Computed values

Within r²SCAN+rVV10, a manganese dopant on an arsenic site in arsenic selenide (As2Se3) in C2/m (on the 4i site with 6 Se neighbours at a mean 2.68 Å) (remark: this charge state isn't settled) is found to have a d_NN(Mn–Se) at q = +1 of 2.47 angstrom, an off-center displacement of Mn (charge state +1) of 0.13 angstrom, a d_NN(Mn–Se) at q = 0 of 2.49 angstrom, an off-center displacement of Mn (charge state 0) of 0.13 angstrom, a d_NN(Mn–Se) at q = -1 of 2.63 angstrom and an off-center displacement of Mn (charge state -1) of 0.09 angstrom. Within r²SCAN+rVV10, a manganese dopant on a bismuth site in rhombohedral bismuth(III) selenide is found to have a d_NN(Mn–Se) at q = +1 of 2.53 angstrom, an off-center displacement of Mn (charge state +1) of 0.32 angstrom, a d_NN(Mn–Se) at q = 0 of 2.54 angstrom, an off-center displacement of Mn (charge state 0) of 0.25 angstrom, a d_NN(Mn–Se) at q = -1 of 2.68 angstrom and an off-center displacement of Mn (charge state -1) of 0.14 angstrom. Within DD-RSH-CAM, a manganese dopant on a germanium site in cristobalite-like germanium diselenide in I-42d is found to have a d_NN(Mn–Se) at q = -2 of 2.55 angstrom and an off-center displacement of Mn (charge state -2) of 0.01 angstrom.